compound	case	theory	remark	result
the reaction SiH3OCH(CH3)2* → SiH2OCH(CH3)2* + H* on Si-terminated C54-TiSi2(111)	-	r2SCAN+rVV10//rev-vdW-DF2	not checked against measurements	reaction energy E$_{rxn}$, non-interacting separate adsorbates -0.52 eV
H2 adsorbed on Ru(0001) precovered with 3.9 C2H5 per nm²	1.02 nm² cell	r2SCAN+rVV10//rev-vdW-DF2	the same calculation in rev-vdW-DF2 missed its lab check on clean surfaces; an adsorbed state may be short-lived	E$_{ad}$ (negative = bound) -0.62 eV